Calculated properties

Formula & Space group & Case & Method & Result & measured \\
\hline
orthorhombic stannous tungstate & - & - & r2SCAN & lattice thermal conductivity κ$_{a}$ at 300 K from r2SCAN BTE calculations 1.90 W/mK; r2SCAN lattice thermal conductivity κ$_{L}$ in the b direction at 300 K from the phonon Boltzmann equation 1.64 W/mK; lattice thermal conductivity along the c axis at 300 K (BTE, r2SCAN) 1.62 W/mK; phonon MFP at 50% of cumulative κ$_{L}$ at 300 K from the Boltzmann transport equation with r2SCAN 1.6 nm; mean κ$_{lat}$ at 300 K with no phonon–isotope scattering (r2SCAN phonon BTE) 1.73 W/mK; four-phonon scattering rate of heat-carrying phonons normalized to their total rate at 300 K (Boltzmann equation, r2SCAN functional) 20.0 % & - \\
LiLuPt$_{3}$Be$_{13}$ & P3m1 & - & HSE06 & calculated electronic band gap 0.61 eV & - \\
BeSi2CN2 & I-4m2 & - & r2SCAN+rVV10 & D$_{calc}$ 3.26 g/cm^3; formation energy ΔE$_{cp}$ relative to the most competing phases 50 meV/atom; cohesive energy (E$_{coh}$) 6.17 eV atom⁻¹ & - \\
La6Ni6P16S & Cm & - & r2SCAN & D$_{calc}$ 5.37 g/cm^3; formation energy ΔE$_{cp}$ relative to the most competing phases 52 meV/atom; cohesive energy (E$_{coh}$) 4.79 eV atom⁻¹; DOS at E$_{F}$ 0.13 per eV per atom & - \\
SnSe & Pbca & - & r2SCAN & E$_{f}$ -0.43 eV atom⁻¹ & SnSe (Pnma): formation enthalpy = -94.1 kJ/mol (298 K) \\
ZrTiN & Pmmn & - & r2SCAN & electrical resistivity of a square nanowire 8 nm wide at 300 K (r2SCAN, with any SOC correction) 36.7 μΩ·cm; Drude transport lifetime τ$_{tr}$ at T = 300 K 7.9 fs; r2SCAN Ziman electron-phonon resistivity at 77 K, SOC-corrected where applicable 4.93 μΩ·cm; intraband plasma energy at the r2SCAN level 3.90 eV; r2SCAN phonon-limited temperature coefficient of resistivity α at 300 K with any correction for spin-orbit coupling 0.399 % per K; resistivity anisotropy ρ$_{max}$/ρ$_{min}$ (r2SCAN, with any spin-orbit correction) 2.23 & - \\
Sc4NbP5 & I4/mmm & - & r2SCAN & volume per atom 18.1 Å³ per atom & - \\
MgAl2O4 spinel & Fd-3m & temperature: 300, mass of: Al, mass: 58.9 & Boltzmann equation in r2SCAN, with Al's mass set to 58.9 & wave-like tunneling fraction of the lattice thermal conductivity at 300 K from the Boltzmann transport equation in r2SCAN with the mass of one element altered 2.97 %; four-phonon scattering fraction for heat-carrying modes at 300 K from the Boltzmann transport equation with r2SCAN and an altered atomic mass for one element 2.2 %; κ-weighted median phonon MFP at 300 K with mass substitution on one element (Boltzmann transport, r2SCAN meta-GGA) 141.9 nm; lattice thermal conductivity along the a axis at 300 K from the Boltzmann transport equation in r2SCAN with the atomic mass of one element changed 30.47 W/mK; b-direction κ$_{ph}$ at 300 K from the Peierls–Boltzmann equation at the r²SCAN level, with one element assigned a different atomic mass 30.47 W/mK; κ$_{ph}$ ∥ c (300 K, phonon BTE, DFT-r2SCAN, modified mass for one element) 30.47 W/mK & - \\
CsGa$_{5}$Te$_{8}$ & I$\bar{4}$m2 & temperature: 600, bands: hse06, carriers: holes, doping: 19 & perturbation theory (r2SCAN) & electronic dielectric constant supplied to AMSET 8.3 & - \\
La2MgO4 & P42/ncm & - & r2SCAN & net magnetization 0.00 μ_B/atom & - \\
MoReOs$_{6}$ & P$\bar{6}$m2 & - & r2SCAN & net magnetization 0.00 μ_B/atom & - \\
LiNb$_{2}$S$_{4}$ & P$\bar{3}$m1 & - & r2SCAN & D$_{calc}$ 4.29 g/cm^3; cohesive energy (E$_{coh}$) 5.12 eV atom⁻¹; DOS at E$_{F}$ 0.396 per eV per atom & - \\
bismuth pyrotitanate & P4$_{1}$2$_{1}$2 & - & r2SCANh & volume per atom 12.8 Å³ per atom & - \\
CsPbH3 & R3m & - & r2SCAN & D$_{calc}$ 4.89 g/cm^3; formation energy ΔE$_{cp}$ relative to the most competing phases 93 meV/atom; cohesive energy (E$_{coh}$) 2.17 eV atom⁻¹ & - \\
RbBaTiTaO$_{6}$ & Cmc2$_{1}$ & - & r2SCAN & high-frequency dielectric constant ε$_{∞}$ 4.70; wavenumber of the lowest optical phonon at the Γ point 25 cm^-1; highest Γ-point phonon frequency including LO–TO splitting 847 cm^-1; average frequency of the IR-active modes 90 cm^-1 & - \\
Cu$_{3}$Mg$_{2}$SbO$_{6}$ & R$\bar{3}$c & - & BSE on r2SCAN & O K-edge linear dichroism 1.60 Mb; redshift of the first oxygen K-edge peak from the conduction band onset by the Bethe-Salpeter equation -0.3 eV & - \\